DFT results

TiTaMnIr, (110) film, about 9 Å thick | SCAN+rVV10 (remark: doubtful) | maximum local spin moment 2.016 Bohr magnetons
ordered GeS1.5Se0.5 (Cm, no. 8), P_S (site 2 of 3), 16.7% P | SCAN+rVV10 | total magnetization of the cell 1 Bohr magnetons | maximum local spin moment 0.329 Bohr magnetons
Te2Se (R3m) | r²SCAN+D4 | E_f 0.0 eV/atom
LuSBr (Pmmn, no. 59), Se_S, 1 in 8 | rev-vdW-DF2 (remark: doubtful: it includes the strain energy of another functional's geometry) | substitution energy 0.8 eV
ScHfCu (I4mm, no. 107), (110) surface plane, 6.7 Å film | r²SCAN+SOC (remark: doubtful: it includes the strain energy of another functional's geometry) | surface energy σ 1.5 J/m^2
Pt4Cu5Al (P-1) | r2SCAN | cell volume per atom 13 Å^3/atom
YZn4Ga2 (Cmmm), (110) surface, 11.6 Å film | PBEsol | vacuum work function 4.5 eV
scheelite-type BaWO4 (I41/a), Ca substituting for Ba, 1 in 4 | HSE06 | substitution energy 0.7 eV
CaY2Te3 (P-3m1), (11-20) surface, 8.7 Å film | PBEsol | vacuum work function 3.1 eV
gamma-tellurium dioxide, Be_Te, 1 in 8 | r2SCAN | substitution energy -1.9 eV
HgSnS (P3m1, no. 156) | r2SCAN (remark: doubtful: the gap is so narrow that the bands may be inverted) | mh* (harmonic average over directions) 0.459 m_0
ThPtAl (P-62m, no. 189), (10-10) surface plane, 12.5 Å film | PBEsol | vacuum work function 3.1 eV